Calculated properties

Q: What does LAK on r2SCAN geometries give for an O atom (bonded to 3 In and 1 Zn; 3.75 Å from the defect) at interstitial H (charge -1; as a hydroxyl; nearest metals Zn at 2.3 Å, Zn at 2.6 Å, In at 2.9 Å, In at 3.0 Å and In at 3.3 Å) in underdense amorphous InGaZnO₄ of density 5.24 g/cm³ (remark: such values missed their lab check; a learned potential made the glass; metals trap two of the electrons, and in HSE06 such forms are almost never as stable as charge +1)?
A: The ¹⁷O quadrupole coupling constant (C_Q) is 2.48 MHz.